{"formula": "AgTaW2Mo4", "sg": "P4/mmm", "xc": "PET-MAD-S 1.6 (machine-learned potential)", "ΔE_f [eV/atom]": 0.2}
{"formula": "TaMnCrS6", "sg": "Cm", "xc": "r²SCAN-L", "maximum site-projected spin moment [μB]": 3.032}
{"formula": "Cs2CdMgI2Br4", "sg": "I4/mmm", "xc": "DFT-PBEsol", "cell volume per atom [A^3/atom]": 34}
{"formula": "Ag2HgGeTe4", "sg": "I-4", "xc": "MACE-MPA-0 (machine-learned potential)", "lowest zone-center optical phonon frequency (negative if imaginary) [cm⁻¹]": 27.44}